Simulation summary

We ran r2SCAN on ThB12 (thorium dodecaboride) (space group Fm-3m) and found that its modulus of rigidity is 221 GPa and its elastic modulus is 504 GPa.
We ran derived from a search for surface states (r²SCAN) on LaCO (space group C2/m) (remark: may differ on a face or cut of like energy) and found that its fraction of the bulk semilocal band gap retained at the surface is 95 %.
We ran r2SCAN on the (10-14) surface of AgSbSe2 (silver antimony selenide) (space group R-3m) and found that its ionization potential is 4.30 eV.
When the (213) surface of Cu3NbO4 (copper niobium oxide) (space group I-42m) is calculated with r2SCAN (remark: perhaps lowered by a distortion), the surface energy σ is 0.40 J m⁻².
When ordered Ga0.75Al0.25N (space group Pm) is calculated with LDA, the density is 5.59 g/cm^3 and the E_compound − E_competing phases is 4 meV atom⁻¹.
We ran r²SCAN+rVV10 on intermetallic Ag6Cd2Sn (space group P-1) and found that its cell volume per atom is 18.2 Å3/atom.
We ran vdW-DF3-opt2 on intermetallic BaCu (space group P6_3/mmc) and found that its energy barrier for interlayer sliding is 1.13 meV/Å² and its interlayer sliding barrier (at the harder gap if there are two) is 1.13 meV/Å².
When the (100) surface of Ag2HgGeTe2S2 (space group C2) is calculated with r2SCAN (remark: may be polar), the surface energy σ is 0.64 J m⁻².
We ran r2SCAN on Li2CuF4 (lithium copper fluoride) (space group Pc) and found that its magnetic moment is 0.00 μB/atom.
When AgCuZnSnSe4 (space group I-4) is calculated with r²SCAN+rVV10, the magnetic moment is 0.00 μB/atom.
We ran r2SCAN on a dilute Pd solute in Hf5ZrN5 (hafnium zirconium nitride) (space group C2/m) and found that its ΔH_sol(Pd on Hf site) is 1.79 eV, its solution energy of Pd on the Hf site at saturation is 2.96 eV and its volume change per Pd atom substituting for Hf is 2.9 Å³.
We ran r²SCAN+U on a neutral Mn vacancy in BaMnGaF7 (space group C2/c) and found that its vacancy-induced change in total magnetic moment is 3 μ_B.
When MnCoGe (manganese cobalt germanide) (space group Pnma) is calculated with r2SCAN, the formation energy is -0.22 eV atom⁻¹.
We ran r2SCAN on Tl2GeS3 (space group P-1) and found that its cell volume per atom is 27.8 Å3/atom.
We ran r2SCAN on Ti3P (titanium phosphide) (space group Cmcm) and found that its formation energy is -0.90 eV atom⁻¹.
When intermetallic ScHf2Sn (space group Cmcm) is calculated with r2SCAN, the modulus of rigidity is 52 GPa and the elastic modulus is 130 GPa.